Calculated properties

ScMnNi (Imma, orthorhombic) by r²SCAN => absorption cross section per unit volume of a small sphere in water from 400 to 700 nm 16 μm²/μm³, absorption cross section per unit volume of a small sphere in water from 700 to 1350 nm 4.5 μm²/μm³
ZrZnAl (P6_3/mmc, hexagonal) by r²SCAN => absorption cross section per unit volume of a small sphere in water from 400 to 700 nm 14 μm²/μm³, absorption cross section per unit volume of a small sphere in water from 700 to 1350 nm 5.4 μm²/μm³
Heusler Ru2MnSi (Fm-3m, cubic) by r²SCAN => absorption cross section per unit volume of a small sphere in water from 400 to 700 nm 8.8 μm²/μm³, absorption cross section per unit volume of a small sphere in water from 700 to 1350 nm 4.2 μm²/μm³
LaYGa2Al2 (P-3m1, trigonal) by r²SCAN => absorption cross section per unit volume of a small sphere in water from 400 to 700 nm 14 μm²/μm³, absorption cross section per unit volume of a small sphere in water from 700 to 1350 nm 6.1 μm²/μm³
LiLa2Rh4As3 (P-4m2, tetragonal) by r²SCAN => absorption cross section per unit volume of a small sphere in water from 400 to 700 nm 14 μm²/μm³, absorption cross section per unit volume of a small sphere in water from 700 to 1350 nm 5.6 μm²/μm³
CaY2ScBi4 (P2/m, monoclinic) by r²SCAN+rVV10 => absorption cross section per unit volume of a small sphere in water from 400 to 700 nm 14 μm²/μm³, absorption cross section per unit volume of a small sphere in water from 700 to 1350 nm 7.6 μm²/μm³
Sc3IrB7 (Cmcm) by r²SCAN => absorption cross section per unit volume of a small sphere in water from 400 to 700 nm 13 μm²/μm³, absorption cross section per unit volume of a small sphere in water from 700 to 1350 nm 6.9 μm²/μm³
Ca2Pd6ZnB (R-3m, rhombohedral) by r²SCAN => absorption cross section per unit volume of a small sphere in water from 400 to 700 nm 18 μm²/μm³, absorption cross section per unit volume of a small sphere in water from 700 to 1350 nm 4.8 μm²/μm³